We ran HSE06 on the point defect O_C in C (Fd3̄m) (charge +1, spin 1/2, about C3v symmetry, nucleus: C with 3 C at 1.48 Å, with the most spin) and found that its ¹³C hyperfine tensor eigenvalue with the smallest absolute value is 68.4 MHz, its ¹³C hyperfine tensor eigenvalue with the second-largest absolute value is 68.4 MHz, its ¹³C hyperfine tensor eigenvalue with the largest absolute value is 305 MHz and its core polarisation term of the ¹³C isotropic HFCC is -94.3 MHz.